Simulation summary

crystal  space group  case  method  remark  result
vulcanite CuTe  Pmmn  -  LDA  -  avg. Fermi velocity vF 7.309 10⁵ m/s
tetragonal InCaSr2O  P4/mmm  -  PBEsol  -  lowest zone-centre optic mode frequency (negative when imaginary) 76.38 cm-1; basal-plane ρe-ph at 300 K 54.67 μΩ cm; ρc (phonon-limited, 300 K) 36.77 μΩ cm; λe-ph 0.278; electron mean free path (EMFP) at 300 K 7.262 nm
tetragonal InZnHfSc  P4mm  -  LDA  doubtful: it includes the strain energy of another functional's geometry  ΔHf -0.3 eV per atom
hexagonal MoN  P63/mmc  +2.4% biaxial strain parallel to (10-10), zero out-of-plane strain  PBEsol  without LO-TO splitting  highest Γ-point phonon frequency 546 cm-1